Computed values

[HSE06] tetragonal LaLi4Ag2 (space group I4/mmm), lattice parameters set to LaPd4Ag2 values: theoretical band gap = 0.0 eV